Simulation summary

r²SCAN run on MnGa4 (space group Im-3m) finished: E_f = -0.15 eV atom⁻¹
r²SCAN run on ordered Mg0.25Zn0.75O (space group #65), uniaxial strain ε = -2.4% along [100] finished: longest O–neighbour distance in the first coordination sphere = 2.190 Å, average lateral strain = 0.731 %
OFR2 run on ordered Mg0.5Zn0.5O (space group #123) (remark: doubtful: it includes the strain energy of another functional's geometry) finished: E_f = -2.10 eV atom⁻¹
SevenNet-0 (machine-learned potential) run on AlGaSe5 (space group I-4) finished: V/N = 26.5 Å3/atom
PET-OMAD-S (machine-learned potential) run on TiPt6Pd (space group #123), under an applied pressure of 15 GPa (remark: without LO-TO splitting) finished: top zone-centre optical mode = 237 1/cm
MACE-MPA-0+D3(BJ) (machine-learned potential) run on Mg3Al2O6 (space group #160) finished: softest optical mode frequency at q = 0 (negative if unstable) = 77.79 1/cm
GGA-PBEsol run on NaAgF2 (space group P21/m) (remark: doubtful) finished: harmonic mean of the directional hole effective masses = 2.785 m₀
r²SCAN run on LaCuSnS3 (space group #11), under biaxial strain of -1% in the (001) plane (remark: doubtful: it relaxed to a cell whose proportions differ from the given one's by over 8%; without LO-TO splitting) finished: top zone-centre optical mode = 300 1/cm